crystal & space group & system & functional & remark & result \\
\hline
VNbTa$_2$N$_4$ & P4mm, No. 99 & - & MACE-MPA-0 (machine-learned potential) & not the ground state & lowest zone-centre optic mode frequency (negative when imaginary) 73.84 cm^-1 \\
Pt$_6$TiMg & P4/mmm, No. 123 & - & LDA & - & E$_{form}$ -0.81 eV per atom \\
In$_4$Ga$_4$Sr$_3$Ba & Pm, No. 6 & - & PET-OMat-S (machine-learned potential) & - & E$_{form}$ -0.46 eV per atom \\
Al$_3$ScN$_4$ & P3m1, No. 156 & +1% biaxial strain in the (0001) plane, other dimensions held & r²SCAN & - & mean distance to the closest neighbouring atom 1.921 Å; minimum distance from N to its nearest neighbors 1.890 Å; longest N bond length in the first coordination shell 2.175 Å \\
AlGa$_2$In$_2$As$_2$Sb$_3$ & Cm, No. 8 & - & r²SCAN & - & volume per atom 28.6 Å3/atom \\
Ni$_2$SrSi$_2$N & Fmmm, No. 69 & - & r²SCAN & - & near-Fermi-level density of states (DOS, window half-width ≈ 0.4 eV) 0.343 states/eV per atom \\
Pd$_4$TaMg$_3$ & P4/mmm, No. 123 & - & PBEsol & - & near-Fermi-level density of states (DOS, window half-width ≈ 0.2 eV) 0.429 states/eV per atom; Voigt–Reuss–Hill shear modulus 57.01 GPa; modulus of elasticity (Hill average) 148.5 GPa; C11 211.6 GPa; C12 67.25 GPa; C13 105.0 GPa \\
ZrSnSiGeO$_7$ & P1, No. 1 & - & r²SCAN & without LO-TO splitting & highest optical phonon frequency at Γ 956 cm^-1 \\
CdMnCl$_2$ & C2/m, No. 12 & - & SOGGA & - & net spin moment 0.00 μB/atom \\
Sn$_2$NiPd & P4/mmm, No. 123 & - & MS-PBEl & doubtful: it includes the strain energy of another functional's geometry & E$_{form}$ -0.20 eV per atom \\
V$_6$CN$_2$ & P312, No. 149 & - & PBEsol & without LO-TO splitting & highest optical phonon frequency at Γ 739 cm^-1 \\
In$_4$Cd$_3$ZnMg$_4$ & P-43m, No. 215 & - & PET-OMAD-S (machine-learned potential) & - & lowest zone-centre optic mode frequency (negative when imaginary) 53.25 cm^-1 \\